[r²SCAN] Ni₃VSe₄ (P4̄3m, cubic): magnetic moment = 0.36 μB per atom
[r2SCAN+rVV10] HfTi₂Te₄ (C2/m, monoclinic): magnetic moment = 0.25 μB per atom
[r2SCAN+U+rVV10] MoOI₂ (C2/m, monoclinic): magnetic moment = 0.00 μB per atom
[r²SCAN] La₃Mn₂Ge₇ (Cmmm, orthorhombic): magnetic moment = 0.00 μB per atom
[r²SCAN] Sr₂Cu(AsO₄)₂ (C2/m, monoclinic): magnetic moment = 0.00 μB per atom
[r2SCAN+rVV10] Cs₃Ce₃YS₈ (R3̄m, rhombohedral): magnetic moment = 0.13 μB per atom
[r²SCAN] U3HfZr2N6 (C2/m): magnetic moment = 0.54 μB per atom
[r²SCAN] Y3Co3Al4 (Pnma): magnetic moment = 0.00 μB per atom
[r2SCAN+U+rVV10] NaTlMoCl6 (P-31c): magnetic moment = 0.00 μB per atom
[r²SCAN] CaNp(PO₄)₂ (C2, monoclinic): magnetic moment = 0.25 μB per atom
[r²SCAN] Cs₂AgHgF₆ (I4/mmm, tetragonal): magnetic moment = 0.00 μB per atom
[r²SCAN] Gd₂Pd₆Si (R3̄m, rhombohedral): magnetic moment = 1.59 μB per atom